{"compound": "NiPdGeSi", "space_group": "Pmn21", "method": "revPBE", "formation energy [eV/atom]": -0.35}
{"compound": "SrNi5P3", "space_group": "Cmcm", "method": "PBE", "formation energy [eV/atom]": -0.72}
{"compound": "indium monotelluride", "space_group": "P63/mmc", "method": "r2SCAN", "remark": "doubtful: it includes the strain energy of another functional's geometry", "formation energy [eV/atom]": -0.37, "lab value": "InTe (I4/mcm): formation enthalpy = -17.2 kcal/mol (298 K)"}
{"compound": "Hf2NbO6", "space_group": "P-3m1", "method": "SevenNet-l3i5 (machine-learned potential)", "formation energy [eV/atom]": -3.04}
{"compound": "LuCuSSe", "space_group": "I41md", "method": "PET-MAD-S 1.6 (machine-learned potential)", "formation energy [eV/atom]": -1.34}
{"compound": "TiVS4", "system": "nanosheet", "method": "PET-OMat-S (machine-learned potential)", "formation energy [eV/atom]": -1.06}
{"compound": "AuCuSn2", "space_group": "P-3m1", "method": "PBEsol", "formation energy [eV/atom]": -0.16}
{"compound": "YScGaN3", "space_group": "P3m1", "method": "PBE", "formation energy [eV/atom]": -1.13}
{"compound": "LaSr2NbO6", "space_group": "P4/mmm", "method": "SevenNet-0 (machine-learned potential)", "formation energy [eV/atom]": -2.73}
{"compound": "Mg2GeSiO6", "space_group": "R3", "method": "PBE", "remark": "doubtful: it includes the strain energy of another functional's geometry", "formation energy [eV/atom]": -2.37}
{"compound": "SnO", "space_group": "Cmce", "method": "MACE-MPA-0 (machine-learned potential)", "remark": "doubtful: it includes the strain energy of another functional's geometry", "formation energy [eV/atom]": -1.28, "lab value": "SnO (P4/nmm): formation enthalpy = -285.8 kJ/mol (298 K)"}
{"compound": "Cd3ZnSe4", "space_group": "Pm", "method": "PBEsol", "formation energy [eV/atom]": -0.57}
{"compound": "Ga4Te2SeS", "system": "nanosheet", "method": "SevenNet-0 (machine-learned potential)", "formation energy [eV/atom]": -0.46}
{"compound": "Li2CrSe2", "space_group": "P-4m2", "method": "LDA", "formation energy [eV/atom]": -0.67}
{"compound": "TaNbS4", "space_group": "P-6m2", "method": "LDA", "remark": "doubtful: it includes the strain energy of another functional's geometry", "formation energy [eV/atom]": -1.21}
{"compound": "CuAu-I-type Ga2SbAs", "method": "SevenNet-0 (machine-learned potential)", "formation energy [eV/atom]": -0.22}